Simulation summary

We ran r²SCAN+rVV10 on Sc3In2Se6 (C2/m) and found that its net moment is 0.00 μB per atom.